When W8Ru6CoNi [Cmmm] is calculated with vdW-DF2 (remark: doubtful: it includes the strain energy of another functional's geometry), the energy relative to the composition-weighted average of W4Ru3Co and W4Ru3Ni in their I4/mmm forms is 0.437 meV atom⁻¹.